In₂Au₃Ag₇ [Cmmm] | r2SCAN | bare plasma frequency ω_pl 6.76 eV | root-mean-square Fermi velocity 10.9 ×10⁵ m/s | product of resistivity and mean free path 12.4 ×10⁻¹⁶ Ω m² | minimum unscreened plasma frequency 6.67 eV | maximum plasma frequency 6.86 eV | resistivity × MFP along the best axis 12.2 ×10⁻¹⁶ Ω m²
BiSm [Fm3̄m] | r²SCAN+rVV10 | bare plasma frequency ω_pl 2.37 eV | root-mean-square Fermi velocity 7.62 ×10⁵ m/s | product of resistivity and mean free path 67.9 ×10⁻¹⁶ Ω m²
WMn₂Si [Fm3̄m] | r2SCAN | bare plasma frequency ω_pl 2.44 eV | root-mean-square Fermi velocity 3.28 ×10⁵ m/s | product of resistivity and mean free path 35.2 ×10⁻¹⁶ Ω m²
Pt₂Ag₂O₇ [Fd3̄m] | r2SCAN | bare plasma frequency ω_pl 1.56 eV | root-mean-square Fermi velocity 2.08 ×10⁵ m/s | product of resistivity and mean free path 46.0 ×10⁻¹⁶ Ω m² | transport spin polarisation -65 %
VScB₄ [P6/mmm] | r2SCAN | bare plasma frequency ω_pl 3.86 eV | root-mean-square Fermi velocity 4.83 ×10⁵ m/s | product of resistivity and mean free path 17.1 ×10⁻¹⁶ Ω m² | minimum unscreened plasma frequency 2.87 eV | maximum plasma frequency 4.27 eV | resistivity × MFP along the best axis 13.8 ×10⁻¹⁶ Ω m²
InPd₄Ti₃ [Pmma] | r2SCAN | bare plasma frequency ω_pl 2.32 eV | root-mean-square Fermi velocity 2.24 ×10⁵ m/s | product of resistivity and mean free path 22.2 ×10⁻¹⁶ Ω m² | minimum unscreened plasma frequency 2.22 eV | maximum plasma frequency 2.40 eV | resistivity × MFP along the best axis 20.3 ×10⁻¹⁶ Ω m²
ZnPdTm [Pnma] | r2SCAN | bare plasma frequency ω_pl 4.25 eV | root-mean-square Fermi velocity 5.64 ×10⁵ m/s | product of resistivity and mean free path 16.4 ×10⁻¹⁶ Ω m² | minimum unscreened plasma frequency 3.10 eV | maximum plasma frequency 5.04 eV | resistivity × MFP along the best axis 11.1 ×10⁻¹⁶ Ω m²
Ga₁₂CoZr₄ [Im3̄m] | r2SCAN | bare plasma frequency ω_pl 4.44 eV | root-mean-square Fermi velocity 5.71 ×10⁵ m/s | product of resistivity and mean free path 15.3 ×10⁻¹⁶ Ω m²
Rh₄YLa₂Ge₃ [P4̄m2] | r2SCAN | bare plasma frequency ω_pl 3.24 eV | root-mean-square Fermi velocity 4.05 ×10⁵ m/s | product of resistivity and mean free path 19.6 ×10⁻¹⁶ Ω m² | minimum unscreened plasma frequency 3.05 eV | maximum plasma frequency 3.33 eV | resistivity × MFP along the best axis 17.6 ×10⁻¹⁶ Ω m²
Ga₂Pd₅YLa [P4/mmm] | r2SCAN | bare plasma frequency ω_pl 4.16 eV | root-mean-square Fermi velocity 4.82 ×10⁵ m/s | product of resistivity and mean free path 15.0 ×10⁻¹⁶ Ω m² | minimum unscreened plasma frequency 3.87 eV | maximum plasma frequency 4.30 eV | resistivity × MFP along the best axis 13.5 ×10⁻¹⁶ Ω m²
BaCa3Rh [P63/mmc] | r2SCAN | bare plasma frequency ω_pl 2.10 eV | root-mean-square Fermi velocity 3.26 ×10⁵ m/s | product of resistivity and mean free path 40.9 ×10⁻¹⁶ Ω m² | minimum unscreened plasma frequency 1.66 eV | maximum plasma frequency 2.78 eV | resistivity × MFP along the best axis 24.0 ×10⁻¹⁶ Ω m²
Mg9Pd11Ga4 [Cmmm] | r2SCAN | bare plasma frequency ω_pl 4.70 eV | root-mean-square Fermi velocity 6.64 ×10⁵ m/s | product of resistivity and mean free path 17.0 ×10⁻¹⁶ Ω m² | minimum unscreened plasma frequency 4.45 eV | maximum plasma frequency 4.83 eV | resistivity × MFP along the best axis 15.9 ×10⁻¹⁶ Ω m²